{"compound": "trigonal RhNaRb₂Br₆", "space_group": "P3̄m1", "system": "V_{Br}⁰, periodic cell with 30 atoms", "method": "DFT-HSE06", "theoretical largest energy gap near the Fermi level [eV]": 2.209, "theoretical HOMO-LUMO energy gap ΔE_HL [eV]": 2.209, "total magnetic moment per cell [μB]": 1, "highest spin moment of any atom [μB]": 0.759}
{"compound": "Ga4P3Sb", "space_group": "Amm2", "system": "Ge substituting for P (site 1 of 2), 8.33% Ge", "method": "DFT-HSE06", "theoretical largest energy gap near the Fermi level [eV]": 0.546, "theoretical HOMO-LUMO energy gap ΔE_HL [eV]": 0.000}